Calculations on TiPt2Au (Pmmn) with r²SCAN yield an ε<sub>1</sub> at 633 nm of 6.3 and an imaginary permittivity ε″ at 633 nm of 33. With r²SCAN, we obtain for hexagonal barium zinc germanide Ba<sub>2</sub>Zn<sub>6</sub>Ge<sub>3</sub> (P-62m, hexagonal) an ε<sub>1</sub> at 633 nm of 19 and an imaginary permittivity ε″ at 633 nm of 24.